DFT results

Calculations on ZnNbCu4 [F-43m] with r2SCAN yield a volumetric mass density of 8.777 g/cm^3, a nearest-neighbor distance averaged over all atoms of 2.536 Å, a unit-cell parameter a of 6.783 Å and a mean distance between the zinc site and the 16 closest atoms of 2.843 Å.
Calculations on the cobalt tin oxide CoSnO₂ [P6₃/mmc] (at the lattice parameters of CrSnO₂) with LDA yield a density of states N(E) averaged over approximately EF ± 0.2 eV of 0.275 states/eV per atom.